First-principles data

monoclinic zirconia (P2$_{1}$/c), cleavage on the (010) plane, monoclinic baddeleyite phase, a < b < c, β = 99°, cleaved between atomic layers 0.08 Å apart, both surfaces O-terminated
functional: PBEsol on rescaled r2SCAN geometries
remark: not checked against measurements
rigid work of separation (both faces together, unrelaxed): 5.49 J/m²
peak traction (in rigid separation, estimated at r2SCAN's peak opening): 41.1 GPa

additional iridium atom in the amorphous MgAl$_{2}$O$_{4}$ matrix, q = +1 e, averaged over the simulation cells
functional: r2SCAN
remark: not checked against measurements; a learned potential made the glass; a lower path may be missing
barrier to migrate 10 Å from its lowest site: 2.78 eV

reactant complex of the gas-phase abstraction Rh(C2H4)2(acac) + F → Rh(CH3C(O)CHC(CH2)O)(C2H4)2 + HF, doublet; acac: acetylacetonate
functional: ωB97X-D3(BJ)
entropy at 298 K and 1 bar relative to the separated reactants: -120.1 J/(mol K)
Rh-F distance (additional bond between the two reactants): 2.07 Å
Rh-F Mayer bond order (additional bond between the two reactants): 0.70
total Hirshfeld charge on the first reactant's atoms: 0.42 e
net spin population on the first reactant's atoms: 0.82

amorphous SiO$_{2}$ structure of typical density obtained via bond-switching moves, reaction Si-O + HBr → Si-Br + H-O of one molecule with one Si-O bond, at one typical 1.61 Å bond of the attacked SiO4 unit, leaving O shared by 2 Si with a bond angle of 146°, product-state values
functional: r2SCAN+rVV10
remark: the glass is a bond-switching model; the attacked bond doesn't fully break
Bader charge of the attacked Si: 3.15 e
Bader charge of the leaving O: -1.45 e
Bader charge of the molecule's Br: -0.66 e
Bader charge of the transferred H: 0.64 e